Computed values

- germanium-doped 4H-SiC (P6_3mc) containing 1.3×10²¹ cm⁻³ of substitutional Ge_C (2.78% of that sublattice), neutral dopants periodically arranged on quasi-cubic sites (4 Si neighbors, symmetry 3m), undoped lattice constants from r2SCAN, SOC omitted: DFT (r2SCAN) (remark: not checked against measurements; another form is close in energy, and other methods may prefer it; the valence band edge is ill-defined) theoretical mean energy of the Ge p level in the gap (above the valence band edge) 0.20 eV, theoretical bottom of the Ge p level in the gap (above the valence band edge) -0.44 eV, theoretical top of the Ge p level in the gap (above the valence band edge) 0.68 eV, Ge p gap-state occupancy 100 %, share on Ge of the Ge p level in the gap 27 %